We ran DFT-HSE06 on the Au_Pb defect (site 3 of 5) in CdPb₅Se₃Te₃ (Pmm2) (substituted fraction x = 1/10) (remark: doubtful: it includes the strain energy of another functional's geometry) and found that its substitution energy is 1.7 eV.
We ran DFT-PBEsol on BiCa₂LaO₆ (R3̄) and found that its enthalpy of formation is -2.4 eV/atom.
We ran r²SCAN+D4 on BeMg₂S₂Se (Cm) and found that its volume is 21 A^3/atom.
When the (010) facet of LaS₆Y₃ (P2₁/m) (6.0 Å thick) is calculated with DFT-PBEsol, the EA is 3.8 eV.
When GeSe₄Sn₂ (C2/m) is calculated with DFT-PBEsol, the S-wave velocity of the polycrystalline material is 1.662 km/s and the elastic Debye temperature θD is 189.3 K.
We ran DFT-PBEsol on the neutral Te_Si defect in Sc₈SeSi₃Te₄ (R3̄m) (32-atom simulation cell, with respect to the elemental phases) and found that its defect formation enthalpy ΔHf is -0.8 eV.
When filled skutterudite As₁₂PrRu₄ is calculated with LDA+U, the density of states within about 0.4 eV of the Fermi energy is 0.499 states/eV per atom, the spin polarization ratio near the Fermi energy is -42.67 % and the maximum spin magnetic moment on a single atom is 0.064 μB.
When the neutral Bᵢ defect in C₆NbTa₅ (P3̄m1) (48-atom simulation cell, with respect to the elemental phases) is calculated with SevenNet-0 (machine-learned potential), the defect formation enthalpy ΔHf is 2.3 eV.
We ran DFT-PBEsol on the Mn_Si defect in chalcopyrite-type P₂SiZn (substituted fraction x = 1/10) and found that its total magnetization of the cell is 3 μB and its maximum spin magnetic moment on a single atom is 2.682 μB.
When Ca substituting for La in LaYAuSi3 (Fmmm) (1 in 4) is calculated with DFT-PBEsol, the density of states within about 0.4 eV of the Fermi energy is 0.354 states/eV per atom.
When LiLuTe2 (R-3m) is calculated with PET-OMAD-S (machine-learned potential) (remark: without LO-TO splitting), the highest optical phonon frequency at Γ is 210 cm-1.
We ran HISS+SOC on BaGeLi₂O₄ (I4̄2m) and found that its calculated minimum direct energy gap is 6.551 eV and its harmonic average of the effective mass of holes over crystal directions is 1.371 m_0.
When the (110) facet of CoCuInNb (F4̄3m) (8.7 Å thick) is calculated with DFT-r2SCAN, the work function is 4.5 eV.
We ran DFT-HSE06 on the (110) surface of EuHg (Pm-3m) (10.7 Å film) and found that its magnetic moment is 3.7 μB per atom.
When the (010) facet of ordered InP₀.₅Sb₀.₅ (Cm) (10.9 Å thick) is calculated with DFT-HSE06, the EA is 3.8 eV.
We ran DFT-r2SCAN on Al₁₀As₅Bi₃In₂P₄ (P1) and found that its calculated bandgap energy is 1.2 eV.
When ordered K₂.₅Li₀.₅As (R3̄m) is calculated with HSE03, the volume is 33 A^3/atom.
When the La_Sr defect (4-fold site) in Ag₃Sr₅ (Fmmm) (substituted fraction x = 1/20) is calculated with DFT-HSE06, the substitution energy is 0.2 eV.
When a neutral Mo vacancy in Ta2W3MoN6 (P3m1) (48-atom cell) is calculated with rMS-RPBEl, the density of states within about 0.4 eV of the Fermi energy is 0.478 states/eV per atom.
When the Sc_W defect in a sheet of Se₂W (25% Sc-doped) is calculated with DFT-r2SCAN, the thickness between the outermost atoms is 3.346 angstrom, the average bond length at the dopant site (6 nearest neighbors) is 2.635 angstrom and the ΔA_atom/A_atom is 6.848 %.
We ran MACE-MPA-0+D3(BJ) (machine-learned potential) on a neutral Sn-on-Ti antisite (site 2 of 2) in ZrTi2SnS8 (P2/m) (24-atom cell, from the pure elements) and found that its defect formation enthalpy ΔHf is 2.6 eV.
When In3AlP2Sb2 (Fmm2) is calculated with r²SCAN-L, the calculated maximum bandgap in the neighbourhood of the Fermi energy is 0.319 eV and the calculated gap between the highest occupied and lowest unoccupied levels is 0.319 eV.
When the (100) facet of Fe₇Ni₃ (C2/m) (18.8 Å thick) is calculated with EAM (force field), the surface energy per unit area is 1.8 J/m².
We ran DFT (LDA) on the (001) facet of Pt₂Ta (I4/mmm) (12.6 Å thick) and found that its surface energy per unit area is 2.7 J/m².